First-principles data

| compound | symmetry | functional | DOS(E_F)/(mean DOS on the emptier side) | emptier-side mean DOS ⟨N(E)⟩ [per eV per atom] |
|---|---|---|---|---|
| cubic Ti₈W₃Rh₅ | Pm-3m, #221 | r2SCAN | 0.31 | 0.91 |